When nickel monoaluminide (R3̄m) is calculated with LDA, the density of states N(E) averaged over approximately EF ± 0.2 eV is 0.366 states/eV per atom and the average band velocity magnitude at EF is 6.669 10⁵ m/s.
When MgPt2 (Fd-3m) (on the lattice of NaPt2) is calculated with GGA-PBE (remark: doubtful), the density of states N(E) averaged over approximately EF ± 0.2 eV is 0.709 states/eV per atom.
We ran GGA-PBEsol on W₂IrPt (Pmm2) and found that its density of states N(E) averaged over approximately EF ± 0.2 eV is 0.472 states/eV per atom, its average band velocity magnitude at EF is 5.366 10⁵ m/s, its Voigt–Reuss–Hill shear modulus is 196.8 GPa, its E_Hill is 497.1 GPa, its Poisson's ratio (Voigt–Reuss–Hill average) is 0.263 and its longitudinal sound velocity vl (polycrystalline) is 5.389 km/s.
We ran GGA-PBEsol on In₃Ga₂AsSb₄ (R3m) ((0001) biaxial strain, ε = -2.4%) (remark: doubtful) and found that its density of states N(E) averaged over approximately EF ± 0.2 eV is 0.079 states/eV per atom.
When TiTa₂Si₆ (C222) (uniaxially strained by -2% along [010]) is calculated with PW91, the density of states N(E) averaged over approximately EF ± 0.2 eV is 0.238 states/eV per atom.
We ran PW91 on HfZrTi₂N₄ (Cmmm) (biaxially strained by +4.5% in the (001) plane, cell otherwise fixed) and found that its density of states N(E) averaged over approximately EF ± 0.2 eV is 0.509 states/eV per atom, its strain energy per atom is 76.44 meV atom⁻¹ and its average in-plane normal stress (+ tensile, − compressive) is 22.75 GPa.
When delta′-niobium nitride (P6₃/mmc) is calculated with GGA-PBEsol, the density of states N(E) averaged over approximately EF ± 0.2 eV is 0.204 states/eV per atom and the average band velocity magnitude at EF is 4.702 10⁵ m/s.
We ran LDA on Pt₂PdNiSi₄ (Pm) and found that its density of states N(E) averaged over approximately EF ± 0.2 eV is 0.279 states/eV per atom.
When InBAs₂ (R3m) is calculated with r²SCAN+D4, the density of states N(E) averaged over approximately EF ± 0.2 eV is 0.051 states/eV per atom.
When YPb3 (Pm-3m) is calculated with r²SCAN, the density of states N(E) averaged over approximately EF ± 0.2 eV is 0.513 states/eV per atom.
We ran LDA on Ga3AlN2AsP (Cm) (+1.5% biaxial strain in the (010) plane, other dimensions held) and found that its density of states N(E) averaged over approximately EF ± 0.2 eV is 0.098 states/eV per atom, its strain energy per atom is 5.497 meV atom⁻¹ and its average in-plane normal stress (+ tensile, − compressive) is 3.798 GPa.
We ran r²SCAN on MoSi2-type Hf₂Cu (I4/mmm) and found that its density of states N(E) averaged over approximately EF ± 0.2 eV is 0.452 states/eV per atom and its average band velocity magnitude at EF is 3.949 10⁵ m/s.